First-principles data

[r2SCAN-D4//ωB97X-D3(BJ)] gas-phase negative ion formation via e⁻ + GeF2I2 → GeFI2 + F⁻ (remark: not checked against measurements): reaction threshold energy from thermochemistry at 0 K = 1.56 eV
[ωB97M-V//ωB97X-D3(BJ)] gas-phase dissociative ionization e⁻ + BH(OMe) → B(OMe)⁺ + H + 2 e⁻ (remark: not checked against measurements): reaction threshold energy from thermochemistry at 0 K = 11.28 eV
[B2GP-PLYP-D3(BJ)//ωB97X-D3(BJ)] O atom elimination from ReO(NH2) upon gas-phase electron capture to leave the Re(NH2)⁻ anion (remark: not checked against measurements; a structure keeps a stray imaginary mode): reaction threshold energy from thermochemistry at 0 K = 6.33 eV
[PBE0-D3(BJ)//ωB97X-D3(BJ)] gas-phase negative ion formation via e⁻ + Ta(SiH3)F4 → Ta(SiH3)F3 + F⁻ (remark: not checked against measurements): reaction threshold energy from thermochemistry at 0 K = 2.64 eV